Calculations on GaBNSb (space group P3m1) ((0001)-plane biaxial strain: +3.6%) with TM yield a density of states within about 0.2 eV of the Fermi level of 0.144 states/eV per atom, a Drude plasma energy (mean over directions) of 2.625 eV, a Drude plasma energy (in the basal plane) of 2.970 eV, a resistivity times mean free path, ρλ (mean over directions) of 39.99 10⁻¹⁶ Ω m² and a resistivity times mean free path, ρλ (in the basal plane) of 31.37 10⁻¹⁶ Ω m².

With r²SCAN, we obtain for boron monophosphide (BP) (space group P63/mmc) (at p = 2 GPa) a density of states within about 0.2 eV of the Fermi level of 0.250 states/eV per atom and a mean Fermi velocity of 11.21 10⁵ m/s.

With rVV10, we obtain for NiAsTe (space group P3m1) a density of states within about 0.2 eV of the Fermi level of 0.450 states/eV per atom and a mean Fermi velocity of 6.827 10⁵ m/s.

Calculations on SrCu3O4 (space group Cmmm) with GGA-PBEsol yield a density of states within about 0.2 eV of the Fermi level of 0.318 states/eV per atom, a spin polarisation near the Fermi level of 0.77 % and a largest spin moment on one atom of 0.171 μB.